Simulation summary

mercuric tungstate [P2/c]; an optimally tuned hybrid with spin-orbit coupling; calculated band gap: 3.5 eV
NaSr2SbO [P4/mmm]; r2SCAN meta-GGA; calculated band gap: 0.8 eV
CsCl-type caesium hydride; HSE06 hybrid DFT; calculated band gap: 3.6 eV; vs observed: CsH (Fm-3m): band gap = 4.4 eV (at zero pressure)
ThH₂Br₂ [R3̄m]; HSE06 hybrid DFT; calculated band gap: 3.6 eV
thallium antimony disulfide [Pm], start: r²SCAN; GW (G₀W₀@r2SCAN); calculated band gap: 1.1 eV; vs observed: TlSbS2 (P-1): band gap = 1.56 eV (300 K, indirect, reflectivity)
YOS [I4/mmm]; HSE06 hybrid DFT; calculated band gap: 3.1 eV
Ti₆Cd₆TeO₂₀ [P1]; HSE06 hybrid DFT; calculated band gap: 3.7 eV
Sn₄AuRb₃ [Imm2]; HSE06 hybrid DFT; calculated band gap: 0.7 eV